First-principles data

With HSE, we obtain for the (100) surface of Hf4NiGe in I422 (12.9 Å film) a calculated band gap Eg of 0.00 eV. Calculations on the La2NiSn4 (110) surface in Amm2 (4.8 Å film) with GGA-PBEsol yield a calculated band gap Eg of 0.00 eV. With HSE, we obtain for Li2AlGaSe4 in Pc a calculated band gap Eg of 3.45 eV. With HSE, we obtain for a thin (010)-oriented layer of AuAg4Sn (about 9 Å thick (on the ordered crystal's own axes)) a calculated band gap Eg of 0.00 eV.